ωB97M-V//r2SCAN+rVV10 run on bare amorphous HfO2, reaction Hf(NMe2)4 → Hf(NMe2)3* + NMe2* (Hf(NMe2)4 = tetrakis(dimethylamido)hafnium) at a full inhibitor layer of aniline (bound by aniline → C6H6N* + H*; 1.7 per nm²), less one molecule per cell,, 1.19 nm² cell (remark: not checked against measurements; one patch of a glass that a learned potential made; other bonds change too; the reference layer relaxed to a lower form) finished: reaction energy before product desorption, relative to the separated reactants = -4.29 eV
HSE06-D3(BJ)//r2SCAN+rVV10 run on hydroxylated w-ZnO(0001) with 5.6 bridging OH nm⁻², reaction O-[C3H9Si]* + MoO2Cl2 → O-MoOCl2(O[C3H9Si])* at a full inhibitor layer of (dimethylamino)trimethylsilane (bound by SiMe3(NMe2) + H* → SiC3H9* + C2H7N; 2.8 per nm²), less one molecule per cell,, 1.44 nm² surface unit cell (remark: not checked against measurements; other bonds change too; the polar slab has an unscreened field) finished: reaction energy before product desorption, relative to the separated reactants = -1.90 eV